Simulation summary

Ag2 Cd1 O4 (I41/amd, No. 141); HSE06 with spin-orbit coupling where it matters, at 300 K; HSE06 electron DOS mass: 4.11 mₑ
As2 O6 Pb1 (P63/mcm, No. 193); HSE06 with spin-orbit coupling where it matters, at 300 K; HSE06 electron DOS mass: 0.37 mₑ